- orthorhombic ordered Ta0.5Nb0.5VO5 (Amm2, #38), +3% (001) biaxial strain: DFT-PBE largest O–ligand distance in the first coordination shell 1.997 angstrom, ε_⊥ (normal to the (001) plane) -1.518 %